DFT results

Q: What does HSE06 give for tetragonal YPdBC [P4/nmm, no. 129]?
A: The DOS near EF (about ±0.2 eV) is 0.165 states/eV per atom.

Q: What does LDA give for tetragonal Ta5WMo4 [P4/mmm, no. 123]?
A: The DOS near EF (about ±0.2 eV) is 0.682 states/eV per atom.

Task: estimate the WC result for the (100) surface of LaRu2Ge2 [I4/mmm] (8.5 Å film).
Answer: DOS near EF (about ±0.2 eV) 0.896 states/eV per atom

Task: estimate the PBEsol result for the (1 0 0) surface of orthorhombic Rh2Ge [Pnma, no. 62] (thickness t = 5.4 Å).
Answer: DOS near EF (about ±0.2 eV) 0.927 states/eV per atom

Task: estimate the HSE06 result for a (001) film of Zr3Au2Zn4 (~14 Å thick ({10-11} of the parent hexagonal lattice)).
Answer: DOS near EF (about ±0.2 eV) 0.476 states/eV per atom

Q: What does PBEsol give for the (1 1 0) surface of tetragonal Ta5W4 [I4/mmm, no. 139] (thickness t = 6.8 Å) (remark: doubtful: the average over energy may be far from the value at the Fermi level itself, and can even change the other way)?
A: The DOS near EF (about ±0.2 eV) is 0.854 states/eV per atom.

Q: What does PBEsol give for the (010) surface of Mg4La2PtCu [Amm2] (10.8 Å film)?
A: The DOS near EF (about ±0.2 eV) is 0.713 states/eV per atom.

Task: estimate the BEEF-vdW result for monoclinic PdAu3Al [C2/m, no. 12].
Answer: DOS near EF (about ±0.2 eV) 0.288 states/eV per atom

Task: estimate the LDA result for the (1 1 0) surface of orthorhombic LaGa4Al [Cmcm, no. 63] (thickness t = 12.9 Å) (remark: doubtful).
Answer: DOS near EF (about ±0.2 eV) 0.368 states/eV per atom

Task: estimate the PBEsol result for hexagonal CaNiSi2 [P63/mmc, no. 194].
Answer: DOS near EF (about ±0.2 eV) 0.322 states/eV per atom, polycrystalline shear modulus in the Voigt-Reuss-Hill approximation 56.26 GPa, modulus of elasticity (Hill average) 139.5 GPa, elastic stiffness constant C11 210.3 GPa, elastic stiffness constant C12 98.03 GPa and elastic stiffness constant C13 39.08 GPa

Q: What does MS0 give for orthorhombic UAu2Al2 [Cmme, no. 67] (remark: not the ground state)?
A: The DOS near EF (about ±0.2 eV) is 0.815 states/eV per atom, the spin polarisation of the electronic states near the Fermi level is 33.68 % and the maximum spin magnetic moment on a single atom is 2.604 Bohr magnetons.

Q: What does HSE12s give for the (1 0 0) surface of tetragonal Zr6PdIn [I4/mmm, no. 139] (thickness t = 6.6 Å)?
A: The DOS near EF (about ±0.2 eV) is 1.222 states/eV per atom.